DFT (r2SCAN) gives the TaIr/6H-SiC (0001) metal-semiconductor junction a γ_int of 0.13 J m-2.

DFT (r2SCAN) gives LuSi on AlGaN2(0001) a γ_int of 0.12 J m-2.